DFT results

HSE06 hybrid DFT predicts that Be on Ga's site next to Be on Ga's site in zinc-blende GaSb (F-43m) (remark: shallow levels aren't counted) has an only stable charge of -2 e.

HSE06 hybrid DFT gives B on the Ga site paired with the Li interstitial in zinc blende gallium(III) arsenide (F4̄3m, no. 216) (remark: shallow levels aren't counted) an only stable charge of 1 e.

HSE06 hybrid DFT predicts that B on the Ge site paired with B on the Si site in zinc blende SiGe (ordered alloy) (remark: shallow levels aren't counted) has an only stable charge of -2 e.

HSE06 hybrid DFT predicts that Ga on the Zn site paired with S on the O site in wurtzite zinc(II) oxide (remark: shallow levels aren't counted) has an only stable charge of 1 e.

HSE06 hybrid DFT predicts that Ge on the In site paired with Si on the In site in bixbyite indium(III) oxide (remark: shallow levels aren't counted) has an only stable charge of 2 e.

HSE06 hybrid DFT gives Al on the Ga site paired with S on the N site in α-gallium(III) nitride (remark: shallow levels aren't counted) an only stable charge of 1 e.

HSE06 hybrid DFT gives Be on the Ga site paired with Te on the As site in CuAu-I ordered InGaAs₂ (P4̄m2, no. 115) (ordered alloy) (remark: shallow levels aren't counted) an only stable charge of 0 e.

HSE06 hybrid DFT gives a substitutional Sb impurity paired with the O interstitial in diamond cubic silicon (remark: shallow levels aren't counted) an only stable charge of 1 e.

HSE06 hybrid DFT predicts that C on S's site next to interstitial H in 2H-WS2 (P63/mmc) (remark: shallow levels aren't counted) has an only stable charge of -1 e.

HSE06 hybrid DFT gives N on C's site next to Sc on Si's site in 4H-SiC (P63mc) (remark: shallow levels aren't counted) an only stable charge of 0 e.

HSE06 hybrid DFT gives As on Ge's site next to Sn on Ge's site in diamond-cubic Ge (Fd-3m) (remark: shallow levels aren't counted) an only stable charge of 1 e.

HSE06 hybrid DFT predicts that F on the O site paired with Na on the Mg site in B1 magnesia (remark: shallow levels aren't counted) has an only stable charge of 0 e.

HSE06 hybrid DFT predicts that Na on the Sn site paired with a vacant Sn site in α-stannous oxide (P4/nmm, no. 129) (remark: shallow levels aren't counted) has an only stable charge of -3 e.

HSE06 hybrid DFT predicts that Ga on the Ge site paired with Sb on the Ge site in rutile germania (P4₂/mnm, no. 136) (remark: shallow levels aren't counted) has an only stable charge of 0 e.

HSE06 hybrid DFT gives P on S's site next to Se on S's site in 2H-MoS2 (P63/mmc) (remark: P_S–Se_S(-1) has its parts in two layers; shallow levels aren't counted) an only stable charge of -1 e.